gaseous ScH(tBu)2 (name: bis(tert-butyl)hydridoscandium) was studied in ωB97M-V//ωB97X-D3(BJ), where its C(2p) character of the hole left by vertical ionisation equals 60 %, its H(1s) character of the hole left by vertical ionisation equals 20 %, its Sc(3d) character of the hole left by vertical ionisation equals 12 % and its RMS radius of the orbital vacated by vertical ionization equals 1.9 Å.